Ni-doped Rh Σ5 (310)[001] symmetric tilt grain boundary (fcc), substituted for the most compressed Rh atom, one solute atom per 0.91 nm² of grain boundary
functional: r2SCAN meta-GGA
remark: this method missed its lab check
segregation energy relative to a substitutional site in bulk Rh (negative = favorable segregation): 0.02 eV

Zn at the Rh(111)/TiN(111) coincidence interface with Ti-terminated TiN, interfacial solute density of one atom per 1.00 nm², 16:13 surface cells in coincidence at 13.9°, TiN side strained by -0.4% and -0.4%
functional: RPBE
remark: not checked against measurements; an idealized interface, with no sites tried inside the TiN
segregation energy at the most stable site, relative to a substitutional site in bulk Rh (negative = favorable segregation): -0.14 eV